First-principles data

| formula | symmetry | method | result |
|---|---|---|---|
| Sr2Mn2SnO8 | C2/m | r²SCAN+U shifted to the HSE06 gap | n(589 nm) at 4° from the a axis 2.04; refractive index (589 nm, nearly ⊥ ab plane) 2.17; n (E ∥ b, λ = 589 nm) 2.22 |
| Ga₂Rh₉W | #123 | DFT (r2SCAN) | minimum Rh–Ga interatomic distance 2.66 Å; closest Rh–Rh contact distance 2.67 Å; minimum W–Rh interatomic distance 2.67 Å |